First-principles data

O occupying an interstitial site at an asymmetric Σ = 75 grain boundary (52.2°, boundary planes (3 -4 0) and (2 -11 10)) in CsCl-type NiAl, site ranked 1 of 141 from the most stable by a learned potential, 0.81 solute atoms per nm²
functional: RPBE
remark: not checked against measurements; counted from an added atom in the bulk, though it's lower there on a host's site; may depend on the cell's size
segregation energy from an interstitial site in bulk NiAl (negative if bound): -1.91 eV